Calculated properties

| formula | symmetry | system | theory | result |
|---|---|---|---|---|
| TaW3Mo4 | Pmmm | -0.75% biaxial strain in the (100) plane | HSE06 | min. optical phonon freq. at Γ (imag. as negative) 104.4 cm-1 |
| Li2MgCdBiSb | Pmm2 | [001]–[100] shear strain: +3.6% | HSE06 | calculated smallest direct gap 0.869 eV; E_strain 2.903 meV per atom; shearing stress 1.017 GPa |
| HfNi2Cu | I-4m2 | - | r2SCAN | ρλ figure of merit for c-axis transport 24.30 10⁻¹⁶ Ω m² |
| Nb10MnRe | I4/mmm | - | r2SCAN+rVV10 | volume per atom 16.9 Å³ per atom |
| Nb2MnRu | Fm-3m | - | WC | calculated bandgap energy 0.00 eV |
| GaSCl | P2_1/m | using the AlSCl cell parameters | HSE06+BSE | binding energy of the first direct exciton 1.008 eV; lowest bright exciton energy 3.583 eV; 589 nm refractive index with excitonic contributions included 2.092 |
| SbGaN2 | R3m | - | PBEsol | volume per atom 14.2 Å³ per atom |
| BaPdGa | P4/nmm | - | MACE-MPA-0 (machine-learned potential) | ΔEf -0.61 eV per atom |